Calculated properties

With PBE+D3, we obtain for the NaGeN(11-20) surface (space group P6_3mc) (film thickness 6.2 Å) an E_vac − E_VBM of 2.99 eV.
Calculations on the neutral point defect V_{Au} in Li2AuP (space group P-3m1) ((0001) biaxial strain ε = +1.2% (indexed on the ordered crystal's axes), 72 atoms per cell, elemental reference states) with PBE+D3(BJ) (remark: doubtful: it includes the strain energy of another functional's geometry) yield an energy of formation of 0.93 eV.
Calculations on the neutral point defect V_{Fe} in NbFeB (space group P31m) (vs. pure elements, 27 atoms/cell) with PBEsol yield an energy of formation of 2.46 eV.
With PBE, we obtain for the neutral point defect V_{O} in O3-type sodium cobalt oxide (periodic cell with 28 atoms) a calculated widest gap in the density of states around E_F of 0.838 eV and a calculated energy gap between occupied and unoccupied states of 0.838 eV.
With PBE0@PBE, we obtain for the beta-silicon nitride(0001) surface (film thickness 5.9 Å) a conduction band minimum below the vacuum level of 3.05 eV. In experiments on Si3N4 (amorphous), the electron affinity is 2.1 eV.
With PBEsol, we obtain for a neutral Fe-on-Al antisite (14-fold site) in ThFe4Al8 (space group C2/m) (26-atom cell, from the pure elements) (remark: doubtful: it relaxed to a cell whose proportions differ from the given one's by over 8%) an energy of formation of 0.87 eV.
With LDA, we obtain for the neutral point defect V_{Al} (site 1 of 3) in YAl3O6 (space group R3) (periodic cell with 40 atoms) (remark: doubtful) a total spin magnetic moment of the cell of 3 μB and a largest atomic spin magnetic moment of 0.333 μB.
Calculations on the point defect Sc_{Y} in AlB2-type yttrium diboride (space group P6/mmm) (1/8 substitution) with r2SCAN yield a DOS near E_F (about ±0.4 eV) of 0.290 states/eV per atom.
With r2SCAN, we obtain for a neutral In vacancy in Cu3In2AlO6 (space group C2/m) (36-atom cell) a calculated widest gap in the density of states around E_F of 1.204 eV and a calculated energy gap between occupied and unoccupied states of 0.000 eV.
With PBEsol, we obtain for the point defect Hg_{Ga} in ordered In0.5Ga0.5Te (space group R-3m) (1/7 substitution) an a-axis lattice constant of 4.255 angstrom, a lattice parameter c of 20.69 angstrom, a mean distance between the dopant and its 6 nearest neighbours of 3.027 angstrom and an atomic volume change ΔΩ/Ω_0 of 0.700 %.
With r2SCAN, we obtain for Ga3Al3AsSb5 (space group Cm) a calculated electronic band gap of 0.26 eV.
With PBE, we obtain for ZrWC (space group P3m1) an a-axis lattice constant of 3.142 angstrom and a lattice parameter c of 5.075 angstrom.
With HSE06@PBE, we obtain for a (10-10) slab of zinc sulphide (ZnS) (t ≈ 13 Å, outermost S atoms replaced with Se) a calculated direct gap E_g,dir of 2.722 eV.
Calculations on alpha-calcium with PBE yield a DOS near E_F (about ±0.4 eV) of 1.194 states/eV per atom.
Calculations on Al3P2As (space group Imm2) with PBEsol yield an a-axis lattice constant of 3.918 angstrom, a unit-cell parameter b of 11.75 angstrom, a lattice parameter c of 5.538 angstrom, a mass per unit volume of 2.838 g cm⁻³, an average nearest-neighbor distance of 2.382 angstrom and a minimum interatomic distance of 2.370 angstrom.
With r2SCAN, we obtain for the Ca2Zn2S3Se(11-20) surface (space group P3m1) (film thickness 8.3 Å) a calculated direct gap E_g,dir of 2.853 eV.
With EAM (force field), we obtain for the FeCoPd(100) surface (space group I4mm) (film thickness 4.2 Å) a specific surface energy of 1.95 J m-2.
Calculations on the point defect Sn_{Sb} in ordered AlAs0.5Sb0.5 (space group P-4m2) (doped with 12.5% tin) with PBEsol yield an a-axis lattice constant of 4.182 angstrom, a lattice parameter c of 5.954 angstrom, a mean distance between the dopant and its 4 nearest neighbours of 2.614 angstrom and an atomic volume change ΔΩ/Ω_0 of 0.085 %.
With HSEsol, we obtain for ordered FeTe0.25S1.75 (space group R3) a calculated electronic band gap of 1.52 eV.
Calculations on ordered GaTe0.5Se0.5 (space group P3m1) with MACE-MPA-0+D3(BJ) (machine-learned potential) yield a lowest zone-centre optic mode frequency (negative when imaginary) of 22.56 cm⁻¹.
Calculations on the (001) face of iron diantimonide (FeSb2) (space group Pnnm) (film thickness 4.7 Å) with PW91 (remark: doubtful: it includes the strain energy of another functional's geometry) yield a specific surface energy of 0.99 J m-2.
With LDA, we obtain for the (010) face of sodium hydrogen sulfide (NaHS) (space group P2_1/m) (film thickness 9.0 Å) a conduction band minimum below the vacuum level of 2.54 eV.
With PBE, we obtain for a two-dimensional crystal of Sn2ZrPtS4Se4 a hole effective mass m_h* harmonically averaged over directions of 0.424 m0.
With rev-vdW-DF2, we obtain for the point defect Al_{Ge} in ordered Ge0.5Si0.5C (space group P-6m2) (1/9 substitution) a substitution energy E_sub of 0.18 eV.